First-principles data

formula, symmetry, functional, splitting between the spin-up and spin-down valence band maxima [eV]
AcCrS₃, Pnma, "a calculation of effective masses (r2SCAN on HSE06's structure, without spin-orbit coupling)", 0.00